[hybrid DFT (HSE06)] tetragonal Co5Nb4Sb5 [I-4], neutral antisite Sb on the Co sublattice (8-fold site), 28-atom host supercell: calculated widest gap in the density of states around EF = 0.491 eV, calculated energy separation between the highest filled and lowest empty states = 0.147 eV
[DFT (r2SCAN)] tetragonal Fe4Ge2Yb(100) slab [P42/mnm], 3.5 Å thick (remark: 4f levels left out): calculated electronic band gap = 0.00 eV
[DFT-LDA] orthorhombic BrFOSn2(110) slab [Cmme], 10.3 Å thick (remark: doubtful: it includes the strain energy of another functional's geometry): E_surf = 0.50 J m⁻²
[mBEEF] tetragonal Ba3SiO5 (tribarium silicate) [I4/mcm], Fe-for-Si substitution, 1 of 4 replaced (remark: doubtful: it includes the strain energy of another functional's geometry): energy of substitution = 6.12 eV
[DFT (PBEsol)] La3Pt8Zn [Cm], neutral La vacancy (next to 1 La, 12 Pt and 3 Zn), 36-atom cell, from the pure elements: formation energy E_f = 2.74 eV
[DFT (r2SCAN)] La4Ge3 [I-43d], neutral La interstitial, 28-atom cell, La-rich: formation energy E_f = 2.12 eV
[hybrid DFT (HSE06)] hexagonal Cu3Sn [P63/mmc], W-for-Cu substitution, 1 of 18 replaced: N(E) within ~0.4 eV of EF = 0.274 states/eV per atom
[DFT (r2SCAN)] tetragonal Au3Ge4La2Pd [P4mm], In-for-Au substitution (5-fold site), 1 of 12 replaced: energy of substitution = 0.87 eV
[DFT (PBEsol)] monoclinic Al2NiPt3 [C2/m], Ag-for-Pt substitution (next to 6 Al, 2 Ni and 4 Pt), 1 of 18 replaced: energy of substitution = 1.40 eV
[r²SCAN+SOC] rhombohedral Cu5Rh3 [R-3m], neutral antisite Rh on the Cu sublattice (site 3 of 3), Cu-rich limit, 32-atom supercell (remark: doubtful: it includes the strain energy of another functional's geometry): formation energy E_f = 0.24 eV
[hybrid DFT (HSE06)] rhombohedral BaIn2Ir(11-20) slab [R3m], 4.7 Å thick: N(E) within ~0.2 eV of EF = 0.670 states/eV per atom
[r²SCAN+D3(BJ)] rhombohedral SnAs (tin arsenide) [R3m], two-dimensional (2D) nanosheet, 1-layer-thick film: formation enthalpy = 0.01 eV/atom
[DFT (PBEsol)] rhombohedral C2LiLuO6 [R-3], Ti-for-Lu substitution, 1 of 4 replaced: calculated widest gap in the density of states around EF = 3.050 eV, calculated energy separation between the highest filled and lowest empty states = 0.000 eV
[rVV10] tetragonal AtNTh [P4/nmm], two-dimensional (2D) nanosheet, 3-layer slab: electron affinity χ = 3.18 eV
[HISS] Sr2Pd3ZnSi4 [C222]: N(E) within ~0.4 eV of EF = 0.314 states/eV per atom
[MS-B86bl] orthorhombic CuFePd3(110) slab [Cmcm], 7.6 Å thick: N(E) within ~0.2 eV of EF = 0.584 states/eV per atom, highest spin moment of any atom = 3.451 Bohr magnetons
[vdW-DF-cx] orthorhombic Cu5NiPt2 [Pmmm], neutral Cu vacancy (site 4 of 4), relative to the pure elements, supercell of 32 atoms (remark: doubtful: it includes the strain energy of another functional's geometry): formation energy E_f = 1.81 eV
[hybrid DFT (HSE06)] Li2PbGeCl6 [R3], Ni substituting for Li (site 1 of 2), 1 in 6 (remark: doubtful: it includes the strain energy of another functional's geometry): energy of substitution = 2.73 eV
[hybrid DFT (HSE06)] Hf3ZrIr4Ni4 [Cm]: formation enthalpy = -0.70 eV/atom
[DFT (r2SCAN)] rhombohedral CSi6 [R3m], neutral Si vacancy (site 11 of 12), Si-rich limit, 42-atom supercell: formation energy E_f = 2.77 eV
[hybrid DFT (HSE06)] Sr6Au9Ag3Al10Cd2 [P1], middle pair: N(E) within ~0.4 eV of EF = 0.401 states/eV per atom
[vdW-DF2] orthorhombic Ca5Cu2In [Fmmm], neutral Ca vacancy (9-fold site), 32-atom host supercell: N(E) within ~0.4 eV of EF = 0.716 states/eV per atom
[PBEsol+DMFT] orthorhombic CoNi3Pd [Imm2]: long-time d-shell moment in the paramagnet (maximum over sites) = 1.532 Bohr magnetons, largest equal-time local magnetic moment of any d shell = 1.851 Bohr magnetons, ratio of the quasiparticle effective mass to the band mass = 3.221
[WC] orthorhombic CdCu4Pb2Te8Zn [Amm2]: N(E) within ~0.4 eV of EF = 0.373 states/eV per atom